F transport along the Σ7 symmetric tilt grain boundary of fcc Rh (boundary plane (321), tilt axis [-111])
functional: RPBE
remark: the same calculation in r2SCAN missed its lab check
Q ∥ [-111] (incl. any defect formation): 1.22 eV
Q ∥ [1-45] (incl. any defect formation): 1.67 eV
activation energy in the easiest direction minus the bulk value: -1.10 eV
Q_gb − Q_v + E_seg (minimum over directions, E_seg < 0 for segregation): -2.39 eV

Co substituting for Ti at the (131) twin boundary in C54 TiSi2, one solute atom per 0.73 nm², with a the shortest axis and c the longest
functional: PBEsol
remark: not checked against measurements
change in ideal work of separation per segregant atom, Rice-Wang thermodynamic model, segregant remaining at its as-fractured site (negative if embrittling): -0.36 eV

SiH3N(CH3)2* → N(CH3)2* + SiH3* on I-precovered, Si-terminated TaSi2(10-12) (6.5 I/nm²), cell cross-section 1.53 nm^2
functional: optB88-vdW//rev-vdW-DF2
remark: the same calculation in rev-vdW-DF2 missed its lab check on clean surfaces' barriers; the surface itself rearranges; the layer rearranges into a higher form than its reference, and a lower one may exist; the search may have missed a lower arrangement of the layer
E_TS relative to the gas-phase reactant: 2.62 eV

Al-doped 180° (100) domain wall (Al on the Zr site) in the polar orthorhombic Pca2_1 phase of ZrO2, DW type: tetragonal pattern conserved with no polar-layer offset, charge: -1, defect position in nonpolar parent cell: (0, 0, 0), DW area per defect: 51 Å²
functional: LDA on r²SCAN+rVV10 geometries
remark: not checked against measurements; the fixed cell favours places midway through a step; the wall is held partway through a step, so it depends on the defects' spacing; uncorrected for its images' field, which can attract the wall
defect-to-DW binding energy (positive means attraction): 0.205 eV